Fe2Pd3CuAl6 [P-3m1] / DFT (r2SCAN) / cell volume per atom: 13.4 Å3/atom
NbPdS3 (niobium palladium sulfide) [Pm] / r2SCAN+rVV10 / cell volume per atom: 18.8 Å3/atom
SnMoSe5 [C2] / r2SCAN+rVV10 / cell volume per atom: 25.7 Å3/atom
MoS3 (molybdenum sulfide) [Cm] / r2SCAN+rVV10 / cell volume per atom: 22.8 Å3/atom